Calculations on the reaction N-H* + Ru(PhEt)(Et-chd) → N-Ru(Et-chd)(PhEt·H)* (Ru(PhEt)(Et-chd) = (1-ethyl-1,4-cyclohexadiene)(ethylbenzene)ruthenium) on amorphous Si<sub>3</sub>N<sub>4</sub> with 4.3 NH<sub>2</sub> and 4.3 NH per 100 Å² of surface (1.16 nm² slab cell, gas phase at 10 Pa) with transition-state theory on rev-vdW-DF2//r2SCAN+rVV10 (remark: this method missed its lab check on sticking probabilities; a lower path may exist; crowded by its periodic images; its edge-sharing tetrahedra may be unusually reactive; one patch of a glass that a learned potential made; the adsorbed and transition states count from slightly different forms of the surface; the product can fall back, so it assumes a further step that takes 1 s; the reference surface relaxed to a lower form; the slab has a lower form; with estimated vibrations) yield a log₁₀ of the net reaction rate per surface site (s⁻¹) at 150 °C, side reactions ignored of -19.1, a log₁₀ of the net reaction rate per surface site (s⁻¹) at 250 °C, side reactions ignored of -18.4, a log₁₀ of the net reaction rate per surface site (s⁻¹) at 350 °C, side reactions ignored of -18.0 and a log₁₀ of the net reaction rate per surface site (s⁻¹) at 450 °C, side reactions ignored of -17.7.
With transition-state theory on optB88-vdW//r2SCAN+rVV10, we obtain for the reaction O-[C3H9Si]* + MoCl5 → O-MoCl4* + [C3H9Si]Cl at a full inhibitor layer of (dimethylamino)trimethylsilane (bound by SiMe3(NMe2) + H* → SiC3H9* + C2H7N; 2.8 per nm²), less one molecule per cell, on amorphous SiO<sub>2</sub> surface bearing 4.1 OH groups per nm² (1.45 nm² slab cell, gas phase at 10 Pa) (remark: not checked against measurements; an unconfirmed saddle; one patch of a glass that a learned potential made; the slab has a lower form; with estimated vibrations) a log₁₀ of the net reaction rate per surface site (s⁻¹) at 250 °C, side reactions ignored of -10.3, a log₁₀ of the net reaction rate per surface site (s⁻¹) at 400 °C, side reactions ignored of -8.2 and a log₁₀ of the net reaction rate per surface site (s⁻¹) at 550 °C, side reactions ignored of -6.8.
With transition-state theory on optB88-vdW//r2SCAN+rVV10, we obtain for the reaction O-H* + Ru(EtCp)(dmpd) → O-Ru(EtCp)* + Hdmpd (Ru(EtCp)(dmpd) = (2,4-dimethylpentadienyl)(ethylcyclopentadienyl)ruthenium) on amorphous Al<sub>2</sub>O<sub>3</sub> surface bearing 7.2 OH groups per nm² (1.11 nm² slab cell, gas phase at 10 Pa) (remark: r2SCAN+rVV10 missed its lab check on sticking probabilities; crowded by its periodic images; one patch of a glass that a learned potential made; the slab has a lower form) a log₁₀ of the net reaction rate per surface site (s⁻¹) at 150 °C, side reactions ignored of -2.9, a log₁₀ of the net reaction rate per surface site (s⁻¹) at 250 °C, side reactions ignored of -1.3, a log₁₀ of the net reaction rate per surface site (s⁻¹) at 350 °C, side reactions ignored of -1.5 and a log₁₀ of the net reaction rate per surface site (s⁻¹) at 450 °C, side reactions ignored of -1.6.
With transition-state theory on optB88-vdW//r2SCAN+rVV10, we obtain for the reaction [C4H12NSi]* + Zr(NMe2)4 → NMe2* + [C4H12NSi]Zr(NMe2)3* (Zr(NMe2)4 = tetrakis(dimethylamido)zirconium) at a full inhibitor layer of bis(dimethylamino)dimethylsilane (bound by SiMe2(NMe2)2 → SiC4H12N* + C2H6N*; 1.1 per nm²) on clean TiN(100) surface (1.78 nm² slab cell, gas phase at 10 Pa) (remark: not checked against measurements; a higher saddle may lie on the way; from a constrained structure, not a true saddle; other bonds change too; the product can fall back, so it assumes a further step that takes 1 s; with estimated vibrations) a log₁₀ of the net reaction rate per surface site (s⁻¹) at 150 °C, side reactions ignored of -31.2, a log₁₀ of the net reaction rate per surface site (s⁻¹) at 250 °C, side reactions ignored of -26.8 and a log₁₀ of the net reaction rate per surface site (s⁻¹) at 350 °C, side reactions ignored of -24.9.